Q: What does vdW-DF-cx give for MnSTe (space group F-43m) (remark: without LO-TO splitting)?
A: The maximum zone-center phonon frequency (no LO-TO splitting) is 480 1/cm.

Q: What does HSE06+D3 give for C4H5N3O2 (space group P1) (ε_[010] = -1%, uniaxial)?
A: The first-shell C bond distance (max.) is 1.411 angstrom and the average transverse strain is 0.149 %.

Q: What does DFT-LDA give for CoNi4Pd3 intermetallic (space group Cmmm)?
A: The average volume per atom is 11.7 Å³ per atom.

Task: estimate the HSE06 hybrid DFT result for SO2 (space group Ima2).
Answer: calculated band-gap energy 4.95 eV

Q: What does r2SCAN meta-GGA give for lead copper oxide (PbCu2O3) (space group Cmmm) (in the unit cell of CaCu2O3)?
A: The calculated band-gap energy is 0.00 eV.

Task: estimate the HSE06 hybrid DFT result for PrSCl (space group P4/nmm) (+1.2% shear deformation between [110] and [001]).
Answer: largest on-site spin moment 1.906 Bohr magnetons

Q: What does PET-OMat-S (machine-learned potential) give for ZrPd4Au4 intermetallic (space group I4/mmm)?
A: The VRH shear modulus G is 46.86 GPa, the aggregate Young's modulus Y (VRH) is 127.0 GPa, the C11 is 227.3 GPa, the C12 is 99.14 GPa, the C13 is 120.8 GPa and the C33 is 184.6 GPa.

Task: estimate the r2SCAN meta-GGA result for SnCd3STe3 (space group P3m1) ((11-20) in-plane biaxial strain of +1.6%).
Answer: average volume per atom 34.5 Å³ per atom

Task: estimate the RS-DDH+SOC result for CsGeBiI6 (space group P-31m).
Answer: calculated band-gap energy 0.50 eV

Task: estimate the r2SCAN meta-GGA result for Ti6Y2N (space group P-3m1) (at 1.5 GPa).
Answer: cell parameter a 6.356 angstrom, c 4.782 angstrom, density 4.755 g/cc, mean nearest-neighbor separation 2.288 angstrom, shortest Y nearest-neighbour distance 3.088 angstrom and first-shell Y bond distance (max.) 3.182 angstrom

When Co2FeGa (Fm-3m) is measured, the saturation moment per atom is 1.3 μB (low temperature compared to Tc, SQUID magnetometry).
Task: estimate the HSEsol result for Co2FeGa (space group Fm-3m).
Answer: magnetization M 1.37 Bohr magnetons per atom

Task: estimate the BEEF-vdW result for V2TeSe6 (space group P-31m) (on the lattice of Sn2TeSe6).
Answer: magnetization M 0.22 Bohr magnetons per atom

Task: estimate the TASK result for C6H4BCl3N2Se (space group C2/m) (pressurized to 4.5 GPa).
Answer: electron effective mass m* 2.33 mₑ

Q: What does HISS give for chromium tantalum niobium boride (CrTa4NbB6) (space group P2/m) (in the unit cell of CrTa4NbC6)?
A: The density of states within about 0.4 eV of the Fermi energy is 0.182 states/eV per atom.

Q: What does r2SCAN+D3(BJ) give for LaHI2 (space group R3m)?
A: The bulk modulus B_0 is 22 GPa.

Q: What does evGW0@r2SCAN give for MgZn3STe3 (space group Amm2) (ε_[100] = +1%, uniaxial)?
A: The calculated lowest direct bandgap is 1.816 eV.